Computed values

Formula	Space group	Method	Remark	E_form [eV atom⁻¹]
PbSbO2F	P21/m	rVV10	-	-1.72
Si6CSn5	C2	DFT (PBEsol)	-	0.25
NbMn4Pb	F-43m	MS-B86bl	doubtful	0.21
MgTiAuZn	F-43m	DFT (r2SCAN)	-	-0.35
Sr2Hg2PAs	P-6m2	vdW-DF-C09	-	-0.74
Mg3BN3	P4/mmm	TPSS	-	-0.89
Y2AgC	R-3m	AM05	-	-0.24
NaZn2AlS4	I-42m	DFT (PBEsol)	-	-0.97
NaBeSb	P63/mmc	PET-OMat-S+D3(BJ) (machine-learned potential)	-	-0.14
K2SbO3F	I4mm	RPA@r²SCAN	-	-2.03
HfZrTiSe6	P312	DFT-LDA	-	-1.27
LaSc3N4	P-43m	DFT (PBEsol)	-	-1.56
InAuI2	C2/m	AM05	-	-0.28
AlB2P2Sb	P3m1	vdW-DF3-opt2	-	-0.01
Rh5Sn	R32	DFT (r2SCAN)	-	-0.11
Ti3Co2Ag3	P-62m	PET-OMat-S (machine-learned potential)	-	-0.15